Simulation summary

Crystal & Symmetry & System & Functional & Work function [eV] \\
\hline
CaLaInGa(110) slab & F-43m & thickness t = 5.3 Å & DFT-PBEsol & 3.13 \\